Simulation summary

With r2SCAN+rVV10, we obtain for the band of the C-O stretch of CO bonded to Ru (the higher in wavenumber of 2 such; one mode per cell) at the reacting site after the step O-H* + RuCpEt(CO)2 → O-Ru(C5H5)(CO)2* + C2H6 on Q³ α-cristobalite SiO$_2$(101) surface (4.9 SiOH nm⁻²) (in-plane cell area of 1.6 nm²) (remark: the product may have lower forms) a d$_{avg}$ of the bonds involved in the stretching mode of 1.148 Å and a Cartesian harmonic force constant k coupling the two atoms along their bond of 102.3 eV/Å².